Calculated properties

formula  symmetry  system  method  surface energy [J/m2]
ZrTaO4(010)  No. 14  -  r2SCAN+rVV10  1.16
tetragonal SiS2  I-42d  (310) surface  r2SCAN meta-GGA  0.69